First-principles data

Q: What does LAK on r²SCAN geometries give for a Zn atom (bonded to 5 O; 2.67 Å from the defect) at interstitial H (charge +1; as a hydroxyl; nearest metals Ga at 2.4 Å, Ga at 2.7 Å, Zn at 2.7 Å, Ga at 2.8 Å and Ga at 3.2 Å) in amorphous InGaZnO4 (remark: such values missed their lab check; a learned potential made the glass; includes a lasting rearrangement of the glass)?
A: The quadrupole coupling C_Q of ⁶⁷Zn is -11.3 MHz.

Q: What does optB88-vdW//r²SCAN+rVV10 give for the reaction O-H* + Ru(tmm)(CO)3 → O-Ru(CO)3(tmm·H)* (Ru(tmm)(CO)3 = tricarbonyl(trimethylenemethane)ruthenium) at a full inhibitor layer of 1,3-dimethylimidazol-2-ylidene (bound by IMe + H* → C5H9N2*; 0.7 per nm²) on amorphous SiO2 surface with an OH density of 4.1 nm⁻² (1.45 nm² cell) (remark: not checked against measurements; one patch of a glass that a learned potential made; the slab has a lower form)?
A: The transition-state energy (relative to the separated reactants) is 0.39 eV, the activation barrier (from the adsorbed state) is 1.29 eV, the shift of the transition-state energy by the inhibitor (inhibited less uninhibited surface, each at its best site) is 0.49 eV and the reaction energy (from the separated reactants to the adsorbed products) is -0.71 eV.